Simulation summary

We ran rSCAN on MgNaBN2 in I-4m2, No. 119 and found that its computed minimum direct band gap is 3.133 eV.
When Sc2InN3 in P-3m1 (+1% uniaxial strain along [0001], other dimensions held) is calculated with LMBJ, the computed minimum direct band gap is 2.880 eV.
We ran HSE06 hybrid DFT on PbCsCO3F in P-6m2, No. 187 and found that its computed minimum direct band gap is 5.018 eV.
When ZnAg2Br4 in I-4, No. 82 is calculated with HSE06 hybrid DFT, the computed minimum direct band gap is 3.356 eV, the hole effective mass (harmonic mean over directions) is 1.483 mₑ, the modulus of rigidity (Hill average) is 5.41 GPa, the VRH Young's modulus is 14.07 GPa, the elastic stiffness coefficient c11 is 18.37 GPa and the elastic stiffness coefficient c12 is 12.69 GPa.
When AlB2P2As in Imm2, No. 44 (+0.5% biaxial strain in the (100) plane) is calculated with LDA+SOC (remark: doubtful: the gap is so narrow that the bands may be crossed or inverted), the computed minimum direct band gap is 0.223 eV.
When RbMgAgTe2 in I-4m2 (+1% uniaxial strain along [001], other dimensions held) is calculated with GW (G₀W₀@HSE06), the computed minimum direct band gap is 2.827 eV.
We ran HSE06 hybrid DFT on Ba2SnO4 in Pbam and found that its computed minimum direct band gap is 3.985 eV.
We ran HSE06 hybrid DFT on SrSnF6 in R-3 and found that its computed minimum direct band gap is 7.548 eV.
We ran PBE0 on ordered Sr0.5Ca0.5O2 in C2, No. 5 (+3% biaxial strain in the (001) plane, other dimensions held) and found that its computed minimum direct band gap is 6.149 eV.
We ran TASK on Y2In3Ga3N8 in P3m1 and found that its computed minimum direct band gap is 1.449 eV.
We ran r²SCAN0 on AuCuAl2Se4 in I-4 (+2.25% shear strain between [100] and [001]) and found that its computed minimum direct band gap is 2.657 eV.
When BiCuSeO in P4/nmm (+1.5% biaxial strain in the (001) plane) is calculated with r²SCAN0 (remark: doubtful), the computed minimum direct band gap is 2.083 eV.
When AuCl in I41/amd, No. 141 (-1.5% biaxial strain in the (001) plane) is calculated with optB88-vdW, the computed minimum direct band gap is 1.710 eV.
We ran TM on 1T-HfS2 (+3.6% shear strain between [1-100] and [11-20]) and found that its computed minimum direct band gap is 1.861 eV.
We ran HSE06 hybrid DFT on Ca2N2S in C2/c, No. 15 (+1.6% uniaxial strain along [010]) (remark: doubtful) and found that its computed minimum direct band gap is 0.497 eV.
When W2S3Se in P3m1 is calculated with r²SCAN+D3(BJ), the computed minimum direct band gap is 1.480 eV.
When NaN3 in P4/mmm, No. 123 is calculated with DFT-LDA, the computed minimum direct band gap is 2.322 eV.
We ran HSE06 hybrid DFT on InAlO3 in R3m and found that its computed minimum direct band gap is 4.159 eV.
When Zn5HgSe6 in C222, No. 21 is calculated with r²SCANh, the computed minimum direct band gap is 1.856 eV.
When sinoite (Si2N2O) (+1.6% biaxial strain in the (100) plane) is calculated with DD-r²SCANH, the computed minimum direct band gap is 7.950 eV.
When AlAuTe2 in I-42d, No. 122 (on the lattice of AuGaTe2) is calculated with HSE06 hybrid DFT, the computed minimum direct band gap is 1.144 eV.
When AlGa4ScAs6 in P3m1, No. 156 (on the lattice of ScGa4AlP6) is calculated with DD-RSH-CAM, the computed minimum direct band gap is 2.302 eV.
When ordered Sn0.25Si0.25Ge0.5 in P-4m2, No. 115 (-1.5% biaxial strain in the (001) plane) is calculated with TASK, the computed minimum direct band gap is 0.964 eV.
We ran HSE06 hybrid DFT on Nb2NaKO6 in Pm, No. 6 and found that its computed minimum direct band gap is 3.743 eV.